Simulation summary

| compound | symmetry | system | experiment | functional | remark | electron band mass [mₑ] |
|---|---|---|---|---|---|---|
| AuO$_{2}$Sb | C2/m, #12 | - | - | GGA-PBEsol | - | 0.66 |
| C$_{12}$H$_{24}$N$_{2}$S$_{2}$ | P-1, #2 | under 3 GPa pressure | - | rVV10 | - | 3.17 |
| chalcopyrite zinc silicon arsenide | - | uniaxial strain ε = +1.2% along [001] | - | GGA-PBEsol | - | 0.07 |
| AgCaFTe | P4/nmm, #129 | uniaxial strain ∥ [001]: +1%, transverse dimensions constant | - | HSE | - | 0.24 |
| NaNbS$_{2}$ | P-6m2, #187 | -3% isotropic strain within the (0001) plane | - | HLE17 | - | 0.62 |
| Ba$_{3}$N$_{3}$Si | R-3, #148 | - | - | TASK | - | 0.46 |
| AsCs$_{2}$K$_{2}$Mg$_{4}$Sb$_{3}$ | I4mm, #107 | - | - | HSE | - | 0.18 |
| C$_{4}$H$_{4}$N$_{6}$Te$_{5}$ | P2$_{1}$/c, #14 | - | - | LDA | - | 1.39 |
| AgK$_{5}$O$_{2}$Se | P4/mmm, #123 | uniaxial strain ε = +2% along [001] | - | r²SCAN+rVV10 | doubtful | 1.14 |
| BeTe$_{2}$Zn | Pna2$_{1}$, #33 | - | - | r²SCAN | doubtful | 0.40 |
| B$_{4}$Sb$_{5}$Sc | I-4, #82 | - | - | mBJ | - | 0.88 |
| BiCuSeTe | R3m, #160 | - | - | mBEEF | - | 0.47 |
| O$_{4}$PbSr$_{3}$ | Pm-3m, #221 | - | - | PBEsol+U | - | 0.31 |
| C | C2/m | +1% uniaxial strain along [100] | unstrained C (diamond, Fd-3m): electron mass 0.386 m_e (single crystal, conductivity, time-resolved cyclotron resonance) | mBJ | - | 0.46 |
| Ba$_{2}$O$_{6}$TlV | R-3, #148 | - | - | HSE | doubtful | 0.31 |
| C$_{6}$H$_{6}$BIO$_{2}$ | P-1, #2 | - | - | r²SCAN+D3(BJ) | - | 1.76 |
| Cd$_{2}$HgS$_{4}$Zn | Pm, #6 | +1.5% isotropic strain within the (001) plane | - | GLLB-SC | - | 0.14 |
| fergusonite lanthanum niobate | - | shear strain of +2.25% between the [100] and [010] directions | - | GGA-PBEsol | doubtful | 1.22 |
| NaLiZnS2 | P3m1 | +1.5% biaxial strain in the (0001) plane | - | HSE | - | 0.23 |
| I$_{6}$In$_{2}$LaNa | R3, #146 | - | - | LDA+U | doubtful | 4.08 |
| C$_{18}$H$_{12}$Br$_{4}$ | P-1, #2 | +2.4% isotropic strain within the (001) plane | - | r²SCAN+D3(BJ) | doubtful | 0.78 |
| KVCl6 | F-43m | +1% uniaxial strain along [111] | - | HSE | doubtful | 2.26 |
| MgTe$_{2}$Zr | P6$_{3}$/mmc, #194 | under 1 GPa pressure | - | LDA | doubtful: the gap is so narrow that the bands may be inverted | 0.57 |
| C$_{22}$H$_{18}$N$_{4}$O$_{6}$S$_{2}$ | P2$_{1}$/c, #14 | uniaxial strain ε = +1% along [100] | - | r²SCAN+D3(BJ)-ATM | doubtful | 5.02 |
| HgWO4 | I41/a | - | - | GGA-PBEsol | - | 0.52 |
| SnGe4Se3Te2 | I4mm | - | - | r²SCAN | - | 0.18 |
| ilmenite-type zinc metastannate | R-3, #148 | uniaxial strain ε = +1% along [0001] | - | r²SCAN | - | 0.22 |
| BiCsO$_{5}$Sr$_{2}$ | Immm, #71 | - | - | HSE | - | 0.52 |
| LiNaTe$_{2}$Zn | P3m1, #156 | - | - | GGA-PBEsol | - | 0.11 |
| zircon-type lutetium orthovanadate | I4$_{1}$/amd, #141 | +3% biaxial strain in (001), no Poisson relaxation | - | GGA-PBEsol | - | 1.15 |
| thallium nitrite | P3$_{1}$21, #152 | +2.4% biaxial strain in (0001), no Poisson relaxation | - | HSE | - | 1.18 |
| Br$_{5}$Cs$_{2}$HfI | I4mm, #107 | +2% isotropic strain within the (110) plane | - | r²SCAN | doubtful | 1.65 |